Computed values

an O vacancy near the interface of HfSiO4 on Si(001), 5.6 Å into the amorphous HfSiO4 from interface 1, the upper (001) face of Si against HfSiO4, at a site bonded to 1 Hf + 1 Si by HSE06 hybrid DFT (remark: one site in one model; one charge is only metastable; this method missed its lab check; includes rebonding) → vertical (Franck–Condon) transition level from charge state +1 to 0, above EV of Si 1.47 eV, ionic relaxation energy in charge state 0 after a vertical transition from charge state +1 1.76 eV, configuration-coordinate difference ΔQ between the +1 and 0 charge states 10.0 amu^½ Å